compound  case  method  remark  formation energy of the added H, relative to H2 at 0 K, uncorrected [eV]
polar Pca2_1 Hf0.5Zr0.5O2(001) slab between the Ti faces of two TiN(111) electrodes shorted together  8 cation planes thick, ordered alloy, rock-salt TiN strained to fit the film, abrupt single-domain model, polarization counted from cubic fluorite, polarized from bottom to top, with one added H atom between cation planes 4 and 5 from the bottom, one per 79 Å², neutral cell  RPBE on r²SCAN+rVV10 geometries  not checked against measurements; the film became distorted at an interface  2.13